Computed values

Task: estimate the a dielectric-dependent hybrid with spin–orbit coupling result for the Ba$_{0.5}$Pb$_{0.5}$Hf$_{0.5}$Ti$_{0.5}$O$_3$/lanthanum indate interface grown on LaInO$_3$(001).
Answer: hole barrier from the first layer into the second 0.272 eV, computed first layer's gap 3.604 eV and computed second layer's gap 4.780 eV

Task: estimate the a dielectric-dependent hybrid with spin–orbit coupling result for β-Al0.5In0.5GaO3/β-Al0.25In0.25Ga1.5O3 on β-Ga2O3(010) (remark: this method failed a lab check: barrier for holes).
Answer: hole barrier from the first layer into the second 0.205 eV

Q: What does a dielectric-dependent hybrid with spin–orbit coupling give for the β-Al$_{0.75}$In$_{0.5}$Ga$_{0.75}$O$_3$/β-Ga$_2$O$_3$ interface grown on β-Ga$_2$O$_3$(001) (remark: this method failed a lab check: barrier for holes)?
A: The hole barrier from the first layer into the second is 0.112 eV.

Q: What does a dielectric-dependent hybrid with spin–orbit coupling give for SrHfO3/KTa0.5Nb0.5O3 on KTa0.5Nb0.5O3(001)?
A: The hole barrier from the first layer into the second is -0.284 eV, the computed first layer's gap is 6.315 eV and the computed second layer's gap is 3.288 eV.

Q: What does a dielectric-dependent hybrid with spin–orbit coupling give for the β-Al$_{0.25}$In$_{0.25}$Ga$_{1.5}$O$_3$/β-Al$_{0.5}$Ga$_{1.5}$O$_3$ interface grown on β-Ga$_2$O$_3$(001) (remark: this method failed a lab check: barrier for holes)?
A: The hole barrier from the first layer into the second is 0.008 eV.

Task: estimate the HSE06 with spin–orbit coupling result for Al0.75Ga0.25N/Al0.875Ga0.125N on GaN(0001) (remark: this method failed a lab check: barrier for holes).
Answer: hole barrier from the first layer into the second 0.048 eV

Task: estimate the a dielectric-dependent hybrid with spin–orbit coupling result for BaSnO3/SrZr0.25Hf0.75O3 on BaSnO3(001).
Answer: hole barrier from the first layer into the second -0.023 eV, computed first layer's gap 3.031 eV and computed second layer's gap 6.233 eV

Task: estimate the HSE06 with spin–orbit coupling result for the Zn$_{0.9375}$Cd$_{0.0625}$S$_{0.375}$Se$_{0.625}$/gallium arsenide interface grown on GaAs(110).
Answer: hole barrier from the first layer into the second -1.097 eV, computed first layer's gap 2.370 eV and computed second layer's gap 1.304 eV